DFT results

formula & system & functional & remark & result \\
\hline
amorphous SiOₓ with x = 1.75 (modelled as Si40O70) & one HF molecule, at one cell's bottleneck, in a ring of 8 Si and 7 O atoms, centred 2.09 Å from the nearest atom of the undisturbed glass, closest contact H to O 1.57 Å & r2SCAN on r2SCAN+rVV10 geometries & not checked against measurements; the glass is a bond-switching model; one of the path's saddles is unconfirmed, so the barrier may be too low & percolation barrier for permeation through the glass, measured from the free gas 0.31 eV; overall diffusion barrier along the optimal minimum-energy path (MEP) through the glass, referenced to the lowest-energy site 0.72 eV \\
an In vacancy near the interface of pseudomorphic In0.5Ga0.5As on InP(001) & 5.1 Å into the In0.5Ga0.5As from interface 1, at a site bonded to 4 As & hybrid DFT (HSE06) & one site in one model & integrated spin density in charge state -3 0.00 μ_B; minimum arsenic–arsenic separation across the vacancy in the -3 charge state 3.50 Å \\
hydroxylated monoclinic HfO2 (-111) with terminal OH, bridging OH and H2O densities of 2.3, 2.3 and 2.3 nm⁻² respectively & reaction O-H* + SiH3(NiPr2) → O-SiH3* + HNiPr2 (first ligand exchange), A = 1.31 nm² per surface cell & ωB97M-V//r2SCAN+rVV10 & not checked against measurements; the by-product is still bonded & product-complex energy relative to the separated reactants (products adsorbed, not yet desorbed) -1.22 eV; energy needed to release the adsorbed product into the gas phase 1.01 eV \\
an O vacancy with 2 N in place of 2 O beside it near the interface of orthorhombic Hf0.5Zr0.5O2(100) on amorphous Al2O3 & 0.0 Å into the amorphous Al2O3 from interface 1 & TASK & one site in one model; a metastable level in HSE06; involves a charge at which two N have bonded as N2 or its anion; includes a wider rearrangement of the stack; the same calculation in HSE06 missed its lab check & CTL (+5/+4) relative to the o-Hf0.5Zr0.5O2 VBM 1.42 eV; CTL (+4/+3) relative to the o-Hf0.5Zr0.5O2 VBM 2.12 eV; CTL (+3/+2) relative to the o-Hf0.5Zr0.5O2 VBM 1.30 eV; CTL (+2/+1) relative to the o-Hf0.5Zr0.5O2 VBM 3.23 eV \\